{"formula": "Mg-Ti-Pd compound MgTiPd", "sg": "P4/nmm", "case": "Nb at the Ti position, 1/8 substitution", "xc": "HSE06", "near-Fermi-level density of states (DOS, window half-width ≈ 0.4 eV) [states/eV per atom]": 0.432}
{"formula": "WSnS₄ (tungsten tin sulfide)", "sg": "Pmmn", "case": "nanosheet, 3-layer stack", "xc": "optB86b-vdW", "near-Fermi-level density of states (DOS, window half-width ≈ 0.2 eV) [states/eV per atom]": 0.329}
{"formula": "MgZn₃S₄ (magnesium zinc sulfide)", "sg": "Cm", "case": "Al at the Zn position (site 1 of 3), 1/12 substitution", "xc": "r²SCAN", "substitution energy [eV]": 1.4}
{"formula": "Ag-Al compound AgAl₇", "sg": "R-3m", "xc": "r²SCAN", "mean atomic volume [Å³ per atom]": 16}
{"formula": "barium titanate", "sg": "P2₁/m", "case": "(001) surface, 18.9 Å thick layer", "xc": "PBEsol", "electron affinity χ [eV]": 1.6, "lab value": "BaTiO3 (phase not stated): electron affinity = 3.82 eV (conduction band minimum relative to vacuum)"}
{"formula": "CaCdPH", "sg": "P6₃mc", "case": "Sc at the Ca position, 1/8 substitution", "xc": "HSE06", "computed largest eigenvalue gap in the neighborhood of the Fermi level [eV]": 1.559, "computed ε(lowest unoccupied) − ε(highest occupied) [eV]": 0.000}
{"formula": "BaIr2B2", "sg": "I4/mmm", "case": "(101) surface, 3.7 Å film", "xc": "HSE06", "computed electronic band gap [eV]": 0.0}
{"formula": "Nb-Cr-Ir compound Nb₂CrIr₉", "sg": "P4/mmm", "xc": "r²SCAN", "near-Fermi-level density of states (DOS, window half-width ≈ 0.4 eV) [states/eV per atom]": 0.596, "spin polarization near the Fermi level [%]": 31.11, "largest local magnetic moment (spin contribution) [Bohr magnetons]": 2.498}
{"formula": "Sr-Pd-Al compound SrPd₂Al", "sg": "P6₃/mmc", "case": "(10-10) surface, 3.8 Å thick layer", "xc": "PBEsol", "near-Fermi-level density of states (DOS, window half-width ≈ 0.2 eV) [states/eV per atom]": 0.560}
{"formula": "Ba-Pt-Bi compound BaPtBi", "sg": "P-6m2", "case": "Cs at the Ba position, 1/8 substitution", "xc": "SOGGA", "near-Fermi-level density of states (DOS, window half-width ≈ 0.4 eV) [states/eV per atom]": 0.579}
{"formula": "Nb-Fe-Pd compound NbFePd₁₄", "sg": "P4/mmm", "case": "neutral Fe-on-Pd antisite defect (site 4 of 5), 32-atom supercell, referenced to the pure elements", "xc": "r²SCAN", "defect formation energy [eV]": -0.1}
{"formula": "PtNi2Cu3Al6", "sg": "I4mm", "xc": "HSE12s", "near-Fermi-level density of states (DOS, window half-width ≈ 0.4 eV) [states/eV per atom]": 0.196, "Voigt–Reuss–Hill shear modulus [GPa]": 67.91, "polycrystalline Young's modulus (Hill) [GPa]": 176.4, "C11 [GPa]": 263.5, "C12 [GPa]": 49.44, "C13 [GPa]": 123.8}
{"formula": "cubic strontium ferrate(IV)", "case": "Cr at the Fe position, 1/7 substitution", "xc": "PBEsol", "remark": "doubtful", "near-Fermi-level density of states (DOS, window half-width ≈ 0.4 eV) [states/eV per atom]": 0.267, "spin polarization near the Fermi level [%]": -42.14, "total magnetic moment per cell [Bohr magnetons]": 18.93, "largest local magnetic moment (spin contribution) [Bohr magnetons]": 2.673}
{"formula": "Ti₃CN₂", "sg": "Cmcm", "case": "(110) surface, 8.0 Å thick layer", "xc": "HISS", "near-Fermi-level density of states (DOS, window half-width ≈ 0.2 eV) [states/eV per atom]": 0.191}
{"formula": "Ge₂Si₃", "sg": "I4₁", "xc": "LAK", "computed largest eigenvalue gap in the neighborhood of the Fermi level [eV]": 1.081, "computed ε(lowest unoccupied) − ε(highest occupied) [eV]": 1.081}
{"formula": "HfSbSe₄", "sg": "C2/m", "case": "nanosheet, 1-layer slab", "xc": "r²SCAN+D3(BJ)", "remark": "doubtful", "work function φ [eV]": 5.7}
{"formula": "Mg-Ir-Rh compound Mg₆Ir₂Rh", "sg": "P-3m1", "xc": "HSE06", "near-Fermi-level density of states (DOS, window half-width ≈ 0.2 eV) [states/eV per atom]": 0.262}
{"formula": "La3Cu4Al4", "sg": "I-42m", "case": "Zn substituting for Cu, 1 in 12", "xc": "LDA", "near-Fermi-level density of states (DOS, window half-width ≈ 0.4 eV) [states/eV per atom]": 0.537}
{"formula": "La₂BiTe (lanthanum bismuth telluride)", "sg": "I4₁/amd", "case": "(001) surface, 9.7 Å thick layer", "xc": "PET-MAD-S 1.6 (machine-learned potential)", "surface energy [J/m2]": 0.5}
{"formula": "Pd-In-Sn compound Pd₁₂In₃Sn", "sg": "P4/mmm", "xc": "GAM", "near-Fermi-level density of states (DOS, window half-width ≈ 0.4 eV) [states/eV per atom]": 0.684}
{"formula": "Ti-Rh-Pt compound Ti₅Rh₄Pt", "sg": "P4/mmm", "case": "(110) surface, 4.1 Å thick layer", "xc": "LDA", "near-Fermi-level density of states (DOS, window half-width ≈ 0.2 eV) [states/eV per atom]": 1.092}
{"formula": "Ge₂Si", "sg": "P2/m", "case": "(001) surface, H-passivated thin film, t = 9.7 Å", "xc": "PET-MAD-S 1.6 (machine-learned potential)", "surface energy referenced to the bulk and molecular H₂ [J/m2]": 0.360}
{"formula": "Cm₃CdO₄", "sg": "Pm-3m", "xc": "LDA+U+SOC", "remark": "not the ground state", "net magnetization [μB per atom]": 2.5}
{"formula": "MoAl", "sg": "Fd-3m", "case": "(001) surface, 7.7 Å film", "xc": "r²SCAN", "near-Fermi-level density of states (DOS, window half-width ≈ 0.2 eV) [states/eV per atom]": 0.768}